{"compound": "(100) TaCo5 surface", "space_group": "No. 65", "system": "3.6 Å film", "method": "PBEsol", "surface energy per unit area [J/m^2]": 3.03}
{"compound": "(100) AuSnSb2 surface", "space_group": "No. 65", "system": "5.9 Å film", "method": "WC", "remark": "doubtful: it includes the strain energy of another functional's geometry", "surface energy per unit area [J/m^2]": 0.35}
{"compound": "(11-20) CrRu3 surface", "space_group": "No. 187", "system": "6.7 Å film", "method": "HSE06", "remark": "doubtful: it includes the strain energy of another functional's geometry", "surface energy per unit area [J/m^2]": 3.09}
{"compound": "(010) ordered In0.5Al0.5Se surface", "space_group": "No. 9", "system": "4.3 Å film", "method": "r²SCAN", "remark": "doubtful: it includes the strain energy of another functional's geometry", "surface energy per unit area [J/m^2]": 0.35}
{"compound": "(110) YSc2Ir3 surface", "space_group": "No. 123", "system": "9.2 Å film", "method": "PBEsol", "surface energy per unit area [J/m^2]": 1.84}
{"compound": "(100) Cs2MgBr4 surface", "space_group": "No. 139", "system": "8.0 Å film", "method": "LDA", "surface energy per unit area [J/m^2]": 0.24}
{"compound": "(110) HfTiCu surface", "space_group": "No. 129", "system": "4.3 Å film", "method": "r²SCAN", "surface energy per unit area [J/m^2]": 2.03}
{"compound": "(11-20) AgCu3Al3 surface", "space_group": "No. 160", "system": "4.1 Å film", "method": "PBEsol", "remark": "doubtful: the cells may differ in a second way, such as a distortion that only some of them made, so their differences needn't come from the stated change", "surface energy per unit area [J/m^2]": 1.30}
{"compound": "(001) Ir2Ni surface", "space_group": "No. 62", "system": "15.8 Å film", "method": "LDA", "remark": "doubtful: it includes the strain energy of another functional's geometry", "surface energy per unit area [J/m^2]": 2.90}
{"compound": "(101) SrNi2Ge2 surface", "space_group": "No. 139", "system": "7.6 Å film", "method": "vdW-DF2", "remark": "doubtful: it includes the strain energy of another functional's geometry", "surface energy per unit area [J/m^2]": 0.68}
{"compound": "Ti2TaW2Mo4", "space_group": "C2/m", "system": "(001) surface, 13.4 Å film", "method": "MACE-MPA-0 (machine-learned potential)", "surface energy per unit area [J/m^2]": 2.67}
{"compound": "(10-10) IrAl6Si2 surface", "space_group": "No. 189", "system": "17.3 Å film", "method": "r2SCAN+SOC", "surface energy per unit area [J/m^2]": 0.84}
{"compound": "(001) YScIr surface", "space_group": "No. 62", "system": "4.3 Å film", "method": "r2SCAN+rVV10", "remark": "doubtful: it includes the strain energy of another functional's geometry", "surface energy per unit area [J/m^2]": 1.07}
{"compound": "(100) YFeGe surface", "space_group": "No. 139", "system": "8.0 Å film", "method": "LDA", "remark": "doubtful: it includes the strain energy of another functional's geometry", "surface energy per unit area [J/m^2]": 1.89}
{"compound": "YAu4Zn3", "space_group": "R-3m", "system": "(10-10) surface, 3.8 Å film", "method": "r²SCAN", "remark": "doubtful: it includes the strain energy of another functional's geometry", "surface energy per unit area [J/m^2]": 1.06}
{"compound": "Nb2Rh3Zn", "space_group": "P4/mmm", "system": "(110) surface, 8.1 Å film", "method": "r2SCAN+SOC", "remark": "doubtful: it includes the strain energy of another functional's geometry", "surface energy per unit area [J/m^2]": 2.30}
{"compound": "(11-20) PdNiAuIn2 surface", "space_group": "No. 156", "system": "6.6 Å film", "method": "HSE06", "remark": "doubtful: it includes the strain energy of another functional's geometry", "surface energy per unit area [J/m^2]": 0.93}
{"compound": "ZrAsS", "space_group": "Immm", "system": "(100) surface, 5.4 Å film", "method": "HSE06", "remark": "doubtful: it includes the strain energy of another functional's geometry", "surface energy per unit area [J/m^2]": 1.14}
{"compound": "(11-20) ordered Ta0.5Nb0.5N surface", "space_group": "No. 187", "system": "8.8 Å film", "method": "MACE-MPA-0 (machine-learned potential)", "surface energy per unit area [J/m^2]": 2.57}
{"compound": "(110) YAgSnTe3 surface", "space_group": "No. 11", "system": "7.6 Å film", "method": "PET-OMAD-S (machine-learned potential)", "surface energy per unit area [J/m^2]": 0.37}
{"compound": "(100) Pd4Cu5 surface", "space_group": "No. 139", "system": "8.0 Å film", "method": "EAM (force field)", "surface energy per unit area [J/m^2]": 1.85}
{"compound": "(11-20) KIrS2 surface", "space_group": "No. 164", "system": "14.7 Å film", "method": "HSE06", "surface energy per unit area [J/m^2]": 0.91}
{"compound": "(0001) ZrTi2Ni9 surface", "space_group": "No. 166", "system": "18.7 Å film", "method": "r²SCAN", "surface energy per unit area [J/m^2]": 2.47}
{"compound": "(100) TiMo surface", "space_group": "No. 59", "system": "11.1 Å film", "method": "EAM (force field)", "surface energy per unit area [J/m^2]": 1.74}